| Formula | System | Theory | Remark | Result |
|---|---|---|---|---|
| gaseous InMe3(py)⁺ | doublet, cation of: trimethyl(pyridine)indium | ωB97X-D3(BJ) | - | max. Hirshfeld spin population per Me ligand 0.81; Hirshfeld spin population on the pyridine ligand 0.01 |
| Ce-doped polar orthorhombic Hf$_{0.5}$Zr$_{0.5}$O$_2$ (Pca2₁) with Ce on 6.25% of cation sites | (001) thin film, in-plane biaxial strain 0%, one Hf$_{15}$Zr$_{15}$Ce$_2$O$_{64}$ quasirandom supercell, homogeneous ferroelectric switching along the Pbcm path in which O²⁻ penetrates the cation planes | r²SCAN+rVV10 | - | V/N$_{cation}$ at the transition state 33.18 Å³; calculated energy band gap (at the transition state) 2.39 eV |
| breakup of surface-bound SiHBr$_3$ into surface-bound SiHBr$_2$ and Br fragments on (021)-oriented, Si-terminated C49 TiSi$_2$ (crystal axes chosen so that a < c < b) | - | harmonic transition-state theory on RPBE//rev-vdW-DF2 | the saddle is mainly another motion than the bond's breaking; further bonds break past the saddle | lg(k$_{rev}$/s⁻¹) at 300 °C, site-normalised, unit coverages 0.8; reactive sticking coefficient at 300 °C (log10) -11.0 |
| the reaction CHCC* → CH* + C2* on W(110) | - | rev-vdW-DF2 | this method missed its lab check | activation energy (E$_a$) relative to the adsorbed reactant state 0.34 eV |